K2CuCl3 (potassium trichlorocuprate(I)) (Cmcm) by rev-vdW-DF2 => mean atomic volume 25 Å³ per atom